DFT results

bare monoclinic-phase HfO2 (001) substrate, surface O atom (bonded to 2 Hf; accepting an H bond from O; level with the adsorbate-free surface's top heavy atom) beside intact adsorbed H2O2, areal coverage of 0.95 per square nanometer / r2SCAN ΔSCF on r2SCAN+rVV10 geometries (remark: its lab check passed, but had no case like this; the surface is metastable, as it has a lower form; at best metastable, as a reacted form is lower; a bond of the surface opens) / binding energy E_b of the oxygen 1s level with respect to the vacuum level of the surface without adsorbates (calibrated to one measured line) 535.42 eV / O 1s CLS relative to the substrate component -0.62 eV / initial-state contribution to the substrate-referenced oxygen 1s binding-energy shift -0.80 eV / ΔBE_final(O 1s) vs. substrate peak 0.18 eV
hydroxylated wurtzite ZnO(0001), with 5.6 bridging OH per nm², O atom (bonded to C, and to Zn of the surface; accepting an H bond from O; one of 2 alike) of intact adsorbed CO2, coverage 0.92 per nm² / r2SCAN ΔSCF on r2SCAN+rVV10 geometries (remark: the slab has an unscreened polarization field; the slab's own field lowers the top's lines by roughly 0.2 eV against the substrate's; a bond of the surface opens) / binding energy E_b of the oxygen 1s level with respect to the vacuum level of the surface without adsorbates (calibrated to one measured line) 534.40 eV / O 1s CLS relative to the substrate component 1.13 eV / initial-state contribution to the substrate-referenced oxygen 1s binding-energy shift -0.15 eV
(101)-oriented α-cristobalite SiO2 with surface concentrations of 2.4 × 10¹⁴ OSi(CH3)3/cm² and 2.4 × 10¹⁴ OH/cm², surface O atom (bonded to H and Si, and to Nb of the adsorbate; 3.3 Å below the adsorbate-free surface's top heavy atom) beside intact adsorbed NbCl5, areal coverage of 0.61 per square nanometer / HSE06 ΔSCF on r2SCAN+rVV10 geometries (remark: its lab check passed, but had no case like this; one of several forms of this termination) / binding energy E_b of the oxygen 1s level with respect to the vacuum level of the surface without adsorbates (calibrated to one measured line) 538.65 eV / O 1s CLS relative to the substrate component 1.42 eV
(1-102) face of alpha-phase Al2O3, hydroxylated to 4.1 terminally bound and 4.1 bridge-bonded OH per nm², surface O atom (bonded to 3 Al, and to Al of the adsorbate; 1.2 Å below the adsorbate-free surface's top heavy atom) beside reacted AlMe3 (split into C2H6Al (on Al and O) and CH3 (on Al)), areal coverage of 0.82 per square nanometer / r2SCAN ΔSCF on r2SCAN+rVV10 geometries (remark: its lab check passed, but had no case like this; other products may be lower) / binding energy E_b of the oxygen 1s level with respect to the vacuum level of the surface without adsorbates (calibrated to one measured line) 536.13 eV / O 1s CLS relative to the substrate component 0.31 eV / initial-state contribution to the substrate-referenced oxygen 1s binding-energy shift 0.39 eV / ΔBE_final(O 1s) vs. substrate peak -0.08 eV
(2×1)-reconstructed Si(100) surface with one Si–OH and one Si–H per dimer, all Si–OH on the same side of the row, O atom (in a molecule with no bond to the surface; bonded to H and C; donating an H bond to O) of intact adsorbed CF3COOH, areal coverage of 0.85 per square nanometer / HSE06 ΔSCF on r2SCAN+rVV10 geometries (remark: the surface is metastable, as it has a lower form; at best metastable, as a reacted form is lower; less sure, as electrons probably drifted into a level that the hole pulls down) / binding energy E_b of the oxygen 1s level with respect to the vacuum level of the surface without adsorbates (calibrated to one measured line) 538.66 eV
hydroxylated (0001) surface of hexagonal La2O3 with 10.0 OH groups per nm², surface O atom (bonded to H and 2 La; 0.2 Å above the adsorbate-free surface's top heavy atom) beside reacted XeF2 (split into Xe (with no bond to the surface) and 2 × F (on La)), areal coverage of 0.83 per square nanometer / PBEsol ΔSCF on r2SCAN+rVV10 geometries (remark: its lab check passed, but had no case like this; one of several forms of this termination; the surface is metastable, as it has a lower form; other products may be lower; a little less sure, as it converged slowly) / binding energy E_b of the oxygen 1s level with respect to the vacuum level of the surface without adsorbates (calibrated to one measured line) 534.16 eV